Computed values

Formula, Symmetry, Method, Real part of the dielectric function at 633 nm, Imaginary relative permittivity (2nk) at 633 nm
LaAc₂ThP₄, P2/m, r²SCAN+rVV10, 9.5, 6.3